DFT results

| formula | symmetry | system | functional | remark | result |
|---|---|---|---|---|---|
| Sc3Ni2 | P4/mbm | - | r2SCAN | - | bulk modulus 96 GPa |
| SnCaSr | Pnma | - | r2SCAN+rVV10 | - | formation energy -0.82 eV per atom |
| Mo3W2Ta4 | P-3m1 | - | r2SCAN | - | calculated band gap 0.00 eV |
| Cu2PbO2 | C2/c | - | r2SCAN+rVV10 | - | formation energy -0.81 eV per atom |
| Ni3Fe3B2 | P2_1 | - | r2SCAN | - | volume 9.6 Å³ per atom |
| Sc3BiTe2 | Immm | neutral Te vacancy | r2SCAN+rVV10 | - | change of the net moment by a vacancy 0.00 μB |
| RuSc6La17O36 | P1 | - | r2SCAN | - | density 5.60 g/cm³; energy above competing phases 96 meV/atom; cohesive energy 6.89 eV/atom |
| AuZn4Cd11Te16 | I-42m | - | r2SCAN+rVV10 | - | bulk modulus 46 GPa |
| GaCu2BS4 | I-4 | - | DD-r2SCANH with spin-orbit coupling | - | calculated band gap 3.14 eV |
| Au12Pd5La2 | R-3m | (01-12) face | the study of adsorption in HSE06 (starting from r2SCAN's structures) | - | adsorption energy of H by HSE06 -0.339 eV |
| Al3Zr5Mg | P6_3/mcm | - | r2SCAN | - | magnetic moment 0.00 μB per atom |
| NdRh2As | Cmcm | - | r2SCAN | - | shear modulus 54 GPa; Young's modulus 145 GPa |
| lutetium nickelate perovskite | P2_1/c | - | r2SCAN+U | - | formation energy -2.48 eV per atom |
| Ti5TaN6 | C2/m | - | r2SCAN | - | magnetic moment 0.00 μB per atom |
| ordered CdGe0.5Si0.5N2 | I-4 | - | r2SCAN | - | Fröhlich coupling α of the electrons 0.59; binding of the electrons' large polaron 43.1 meV; mass of the electrons' large polaron 0.255 mₑ; Fröhlich coupling α of the holes 1.34; binding of the holes' large polaron 98.8 meV; mass of the holes' large polaron 1.489 mₑ |
| FeSc35Sb18P18 | P3m1 | - | r2SCAN | the magnetic order is undecided | magnetic moment 0.05 μB per atom |